Computed values

| Formula | Symmetry | System | Method | Ionization potential [eV] |
|---|---|---|---|---|
| BeZn2Te3 | - | (100) film, about 8 Å thick ({110} on the underlying cubic axes), with Se for the outermost Te | TASK | 5.7 |
| SrZnO₂ | P3₁21 | (101̄0) face, 6.5 Å slab | DFT-PBEsol | 4.3 |
| Hg3S2Se | P3m1 | (11-20) surface, 6.3 Å film | HSEsol+SOC | 6.0 |
| CdGe₂O₅ | P1̄ | (100) face, 9.7 Å slab | rVV10 | 6.9 |